Calculated properties

With PBEsol, we obtain for cubic cesium lead bromide in Pm3̄m (+2% strain along [110], no Poisson relaxation) a frequency of the lowest Γ-point optical mode (negative values denote imaginary frequencies) of -25.78 cm-1.